{"formula": "ZrPt2S2Se4", "sg": "Cm", "case": "2D slab, 2-layer slab", "xc": "r2SCAN+D3(BJ)", "directionally averaged hole effective mass (harmonic mean) [m_e]": 2.536}
{"formula": "Cs2CeI5Br", "sg": "Cm", "xc": "DFT (PBEsol)", "remark": "doubtful", "directionally averaged hole effective mass (harmonic mean) [m_e]": 0.991}
{"formula": "CuAsO2", "sg": "P-1", "xc": "MS1", "directionally averaged hole effective mass (harmonic mean) [m_e]": 1.035}
{"formula": "In3AlGaP5", "sg": "C2221", "xc": "DFT-LDA", "directionally averaged hole effective mass (harmonic mean) [m_e]": 0.178}
{"formula": "GeI2", "sg": "P63mc", "case": "sheet, 1 layer", "xc": "MS0", "directionally averaged hole effective mass (harmonic mean) [m_e]": 0.825}
{"formula": "Ga2TeS", "sg": "P-3m1", "xc": "rev-vdW-DF2", "directionally averaged hole effective mass (harmonic mean) [m_e]": 0.262}
{"formula": "K5AuCl4", "sg": "C2/m", "xc": "TASK", "directionally averaged hole effective mass (harmonic mean) [m_e]": 2.712}
{"formula": "Mg4SnGeO8", "sg": "F-43m", "xc": "DFT (PBEsol)", "directionally averaged hole effective mass (harmonic mean) [m_e]": 0.822, "G_Hill [GPa]": 79.14, "Hill-averaged Young's modulus [GPa]": 203.4, "ω_max(Γ) of the simulation cell [cm^-1]": 749.3, "mixing energy relative to Mg2GeO4 and Mg2SnO4 in the Fd-3m structure [meV atom⁻¹]": 11.91, "ν (Hill average)": 0.285}